Simulation summary

Calculations on KHBr2 (I4/mcm) with r²SCAN yield a lattice parameter a of 7.362 angstrom, a lattice parameter c of 8.179 angstrom, a calculated density of 2.995 g/cc and a mean nearest-neighbour distance of 2.135 angstrom.

Calculations on ZrIrSb (F-43m) (-3.6% biaxial strain in the (001) plane, other dimensions held) with PET-OMat-S+D3(BJ) (machine-learned potential) yield an energy relative to the unstrained structure of 67.77 meV atom⁻¹ and a direction-averaged in-plane stress σ_ip (positive for tension) of -15.99 GPa.

With r²SCAN, we obtain for Ag2CdSnSe4 (Pm) a volume of 28 Å^3/atom.

With rVV10, we obtain for Zr3WN4 (Pmm2) a calculated bandgap energy of 0.0 eV.

Calculations on In5GaSe3S3 (P3m1) ((0001) plane strained biaxially by +2.25%) with r²SCAN+D3(BJ) yield a lowest q = 0 optical phonon frequency ν_opt (minus sign if imaginary) of 16.55 1/cm.

Calculations on Mg2Nb2O7 (C2/m) with PBEsol yield a bulk elastic modulus of 107 GPa.

With PET-OMat-S (machine-learned potential), we obtain for PdNiSi4 (R-3m) (remark: doubtful: it relaxed to a cell whose proportions differ from the given one's by over 8%) a G_H of 32.08 GPa, an E_VRH of 89.05 GPa, a C11 of 184.7 GPa, a C12 of 113.5 GPa, a C13 of 104.1 GPa and a C33 of 178.2 GPa.

Calculations on Hf2Ti2Ru (R-3m) with WC (remark: without LO-TO splitting) yield an ω_max(Γ) of 242 1/cm.

With PBEsol, we obtain for ScRhNiCu (F-43m) a volume of 14 Å^3/atom.

In experiments on unstrained SiO2 (amorphous, fused silica), the static permittivity is 4 (DC). Calculations on SiO2 (C2) (-0.75% uniaxial strain along [100]) with PBEsol yield a static ε_r of 3.

Calculations on L1₁-ordered PtCu (under 9 GPa) with PBEsol yield a volume of 13 Å^3/atom.

Calculations on Y3Ag3ZrTe8 (R-3m) with PBEsol (remark: without LO-TO splitting) yield an ω_max(Γ) of 181 1/cm.

Calculations on Ti3MoIr2 (Cmmm) ((001) plane strained biaxially by +0.5%) with OFR2 yield a density of electronic states g(E) within roughly 0.2 eV on either side of the Fermi level of 0.402 states/eV per atom, an energy relative to the unstrained structure of 0.541 meV atom⁻¹ and a direction-averaged in-plane stress σ_ip (positive for tension) of 1.671 GPa.

Calculations on YScIn2N4 (P2/m) with PBEsol yield a bulk elastic modulus of 183 GPa.

With HISS+SOC, we obtain for LaYZnGa (Imm2) a volume of 25 Å^3/atom.

With N12, we obtain for Bi2VSbO8 (I-4) (remark: doubtful: it includes the strain energy of another functional's geometry) a formation energy from the elements of -1.6 eV atom⁻¹.